DFT results

formula  symmetry  system  theory  remark  result  experiment
Ni9Fe2Mn  P-3m1, #164  -  PBE  doubtful: it includes the strain energy of another functional's geometry  formation energy -0.09 eV/atom  -
SnAg  Pmmn, #59  -  r2SCAN  doubtful: it relaxed to a cell whose proportions differ from the given one's by over 8%  volume 22.0 Å³/atom  -
GaAl3O6  Cm  -  PBE  -  formation energy -2.55 eV/atom  -
MgHgS2  R3m  -0.8% uniaxial strain along [11-20]  PET-MAD-S 1.6 (machine-learned potential)  -  volume 24.3 Å³/atom  -
Al2YLuO6  R32, #155  6 GPa  r2SCAN  -  hole mass (harmonic mean over directions) 0.936 m_e  -
Cu2GeO2  C2/c, #15  -  PBE0  -  computed band gap 3.06 eV  -
8H-zinc sulfide  -  8 GPa  HSE06@PBE  -  computed band gap 3.87 eV  ZnS (8H, P63mc) at ambient pressure: band gap = 3.83 eV
ordered Sc0.5Ga0.5N  P-4m2, #115  +1.5% [100] uniaxial strain  revPBE  -  volume 13.7 Å³/atom  -
Ti2CaSrO6  I-42m, #121  -  HSE06  -  computed smallest direct gap 3.632 eV  -
cubic boron antimonide  -  -  PBE  -  bulk modulus 98 GPa  -
Cd3STe2  I-4m2, #119  (100) in-plane biaxial strain of -1%  PBE  -  energy relative to the unstrained cell 1.505 meV/atom; mean in-plane stress, positive in tension -0.674 GPa  -
Hf3Si3N8  Imm2, #44  8 GPa  HSE06@PBE  -  computed band gap 2.80 eV  -